Pt_5 on clean tetragonal W2N(001) (β-Mo2N structure), lowest form found, unreacted with the surface; RPBE (remark: the same calculation in r2SCAN+rVV10 missed its lab check; rests on an intact structure that is metastable against reacting with the surface; the surface is metastable, as it has a lower form); cluster binding energy per atom vs. separated adatoms on the surface (positive = bound): -0.16 eV; energy required to detach a single atom from the cluster onto the bare surface as an isolated adatom: 0.27 eV; formation energy per atom relative to the bulk metal: -0.55 eV; average energy per atom needed to remove all atoms of the cluster from the surface to vacuum as free atoms: 5.38 eV
Mg cluster with 2 atoms on H-covered Si(111), at one H per top Si atom, lowest form found, unreacted with the surface; rev-vdW-DF2 (remark: the same calculation in r2SCAN+rVV10 missed its lab check); cluster binding energy per atom vs. separated adatoms on the surface (positive = bound): 0.06 eV; energy required to detach a single atom from the cluster onto the bare surface as an isolated adatom: 0.11 eV; formation energy per atom relative to the bulk metal: 1.18 eV; average energy per atom needed to remove all atoms of the cluster from the surface to vacuum as free atoms: 0.20 eV